compound  symmetry  functional  volume [Å³ per atom]
Ca(OH)2·H2O  Pm  r²SCAN+rVV10  8
rock-salt calcium selenide  -  r²SCAN+rVV10  26